Simulation summary

sodium yttrium oxide (NaYO$_2$) (P6$_3$/mmc), at p = 10 GPa by PET-MAD-S 1.6 (machine-learned potential) → incompressibility 122 GPa
NaCuHgSnTe$_4$ (I$\bar{4}$) by SevenNet-0 (machine-learned potential) → Hill shear modulus 6.88 GPa, polycrystalline Young's modulus (Hill) 19.15 GPa, C$_{11}$ 36.31 GPa, C$_{12}$ 26.41 GPa, C$_{13}$ 25.97 GPa, C$_{33}$ 34.04 GPa